PBE0 gives MgAg2SnTe3Se (space group Amm2) (Cm order with 42% unlike pairs) (remark: doubtful: it includes the strain energy of another functional's geometry) an energy relative to the Cm order with 50% unlike pairs of 7.028 meV/atom.
rev-vdW-DF2 gives In4TeSeS2 (space group #1) (Cm atomic arrangement with 30% mixed pairs) an energy relative to the Cm order with 50% unlike pairs of 7.597 meV/atom.
r2SCAN+rVV10 gives Sn4SeS3 (space group #8) (Cm atomic arrangement with 40% mixed pairs) an energy relative to the Cm order with 50% unlike pairs of 0.092 meV/atom.
HSE12 predicts that BaMg2AsBi (space group #156) (remark: doubtful: it includes the strain energy of another functional's geometry) has an energy relative to the Cm order with 50% unlike pairs of 0.018 meV/atom.
SevenNet-l3i5+D3(BJ) (machine-learned potential) predicts that Sn2SSe3 (space group Cm) (Cm order with 46% unlike pairs) has an energy relative to the Cm order with 50% unlike pairs of 0.610 meV/atom.
vdW-DF2 gives Cu2ZnSiS3Te (space group #9) (remark: doubtful: it includes the strain energy of another functional's geometry) an energy relative to the Cm order with 50% unlike pairs of 21.70 meV/atom.
PET-OMAD-S (machine-learned potential) predicts that Ag2CdSiSeTe3 (space group #8) (P1 atomic arrangement with 50% mixed pairs) (remark: doubtful: a label or description may not fit the structure that was computed) has an energy relative to the Cm order with 50% unlike pairs of -0.008 meV/atom.
PET-MAD-S 1.6 (machine-learned potential) gives Ga3Al5As8 (space group #8) (Cm atomic arrangement with 58% mixed pairs) an energy relative to the Cm order with 50% unlike pairs of 0.469 meV/atom.
HSE06 gives Li2PbGeS3Se (space group Cmm2) (Cm order with 44% unlike pairs) an energy relative to the Cm order with 50% unlike pairs of 2.180 meV/atom.
r²SCAN gives Ag2CdGeSeTe3 (space group #39) (Cm atomic arrangement with 42% mixed pairs) an energy relative to the Cm order with 50% unlike pairs of 1.067 meV/atom.
mBEEF gives Li3AsSSe3 (space group #8) (remark: doubtful: it includes the strain energy of another functional's geometry) an energy relative to the Cm order with 50% unlike pairs of 0.354 meV/atom.
r²SCAN gives Ag2HgGeSeTe3 (space group #1) (remark: doubtful: a label or description may not fit the structure that was computed) an energy relative to the Cm order with 50% unlike pairs of 0.125 meV/atom.
GFN1-xTB (tight binding) predicts that Si2GeC3 (space group #8) (Cm atomic arrangement with 36% mixed pairs) (remark: doubtful: it includes the strain energy of another functional's geometry) has an energy relative to the Cm order with 50% unlike pairs of 5.726 meV/atom.